## reconstructed hydroxylated hexagonal La₂O₃(0001) (OH-terminated) with 2.5 OH/nm² replaced by Cl, 1.20 nm² cell
HSE06//r2SCAN+rVV10 results
remark: a rebuilt layer, which a real surface needn't reach
LUMO energy of the top half of the slab with respect to the vacuum level: -1.15 eV